Calculated properties

Task: estimate the PBEsol ΔSCF on r2SCAN+rVV10 geometries result for a Cl atom (bonded to Ir of the surface; accepting an H bond from O) of reacted SiHCl3 (split into Cl2Si (on Ir and O), H (on O) and Cl (on Ir)) on p(2×2)-O/Ir(111) (0.25 ML, fcc hollow) (coverage 0.98 per nm²) (remark: its lab check passed, but had no case like this; other products may be lower).
Answer: Fermi-referenced Cl 2p3/2 XPS binding energy calibrated to a single measured peak 197.49 eV

Task: estimate the PBEsol ΔSCF on r2SCAN+rVV10 geometries result for a surface Cl atom (bonded to Al of the adsorbate; 2.6 Å above the adsorbate-free surface's top heavy atom) beside reacted AlMe3 (split into C2H6AlCl (with Cl from the slab, with no bond to the surface) and CH3 (on Si)) on Si(100)-(2×1), with one Cl on each dimer atom (coverage 0.85 per nm²) (remark: its lab check passed, but had no case like this; other products may be lower).
Answer: Cl 2p3/2 BE (vs. E_vac of the adsorbate-free surface, one-point calibration to experiment) 204.20 eV